r2SCAN ΔSCF on r2SCAN+rVV10 geometries run on fluorinated m-HfO₂(001) with 7.6 bridging F/nm², F atom (in F3Si; bonded to Si; one of 2 alike) of reacted SiF4 (split into F3Si (on Hf and O) and F (on Hf)), adsorbate coverage of 0.95 per nm² (remark: its lab check passed, but had no case like this; one of several forms of this termination; the surface is metastable, as it has a lower form; other products may be lower) finished: F 1s BE (vs. E_vac of the adsorbate-free surface, one-point calibration to experiment) = 693.27 eV